Calculated properties

At the LAK on r2SCAN geometries level, an O atom (bonded to 3 In and 1 Zn; 3.52 Å from the defect) at an O vacancy (charge +2; the missing O was bonded to 4 In; nearest metals In at 2.3 Å, In at 2.4 Å, In at 2.5 Å, In at 2.8 Å and Zn at 3.4 Å) in amorphous indium zinc oxide with an atomic In:Zn ratio of 2:1 (remark: such values missed their lab check; a learned potential made the glass; the sign means little, as η is near 1) shows a C_Q(¹⁷O) of -1.64 MHz.

According to harmonic transition-state theory on RPBE//rev-vdW-DF2, the Al(C$_{2}$H$_{5}$)$_{3}$* → Al(C$_{2}$H$_{5}$)$_{2}$* + C$_{2}$H$_{5}$* step on a mixed Al/Rh-terminated RhAl(110) slab carrying 4.0 co-adsorbed C$_{2}$H$_{5}$ per nm² beforehand (surface cell area 1.01 nm²) (remark: it may split as it lands; the barrier may be too high, as the path starts above the reactants' lowest state; the layer rearranges into a higher form than its reference, and a lower one may exist; the saddle is mainly another motion than the bond's breaking; may be too fast, as any rise to the separated fragments isn't counted; the reactant is unbound in this method, so this means little) has a log10 of the forward rate constant in s⁻¹ at 200 °C of 3.4, a log10 of the forward rate constant in s⁻¹ at 300 °C of 5.0 and a log10 of the forward rate constant in s⁻¹ at 400 °C of 6.1.

According to LAK ΔSCF on r2SCAN geometries, a Zn atom (with a share of the trapped electrons; neighbours O at 1.98, 2.02 and 2.11 Å; nearest metal In at 2.62 Å; 1.27 Å from the defect) at an O vacancy (charge 0; the missing O was bonded to 2 In and 1 Zn; nearest metals Zn at 1.3 Å, In at 2.1 Å, In at 2.2 Å, Ga at 2.9 Å and Ga at 3.0 Å) in amorphous indium gallium zinc oxide with an atomic ratio of In:Ga:Zn = 2:1:3 (remark: not checked against measurements; a learned potential made the glass) has a Zn 2p core-level shift (CLS) from the mean Zn binding energy in the pristine film of 0.08 eV.

At the TASK on r2SCAN geometries level, substitutionally Zr-doped MgZnO$_{2}$ (Pmc21, 6.25% of Mg sites, 1.3×10²¹ cm⁻³) (ordered alloy, periodically repeated neutral dopants, lattice constants fixed at the undoped r2SCAN values, no SOC) (remark: the same calculation in HSE06 missed its lab check) shows an E$_{F}$ − E$_{VBM}$ of 5.059 eV, an increase in the optical absorption threshold energy of 1.304 eV, an electron optical effective mass of 0.613 mₑ and an unscreened plasma energy ħω_p of 2.44 eV.